Computed values

crystal; symmetry; method; result
Sr2Bi2O2Se3; C2/m; r2SCAN; "hole effective mass at 13° from the normal to the bc plane 0.25 m_e; effective mass of holes in the b direction 0.55 m_e; hole mass 13° off the c-axis 1.4 m_e"
Li4RuH6; R-3c; r2SCAN; "hole eff. mass (ab plane) 8.5 m_e; effective hole mass along the crystallographic c axis 11 m_e"
K1 N3 U1 Zn1; #11; r2SCAN; "m_h* along [101] 0.69 m_e; effective mass of holes in the b direction 3.0 m_e; hole effective mass at 15° from [101̄] 21 m_e"
Br8 Sn2 Zr1; #12; r2SCAN+rVV10; "hole effective mass at 19° from [101] 1.4 m_e; hole effective mass at 15° from [101̄] 2.4 m_e; effective mass of holes in the b direction 3.3 m_e"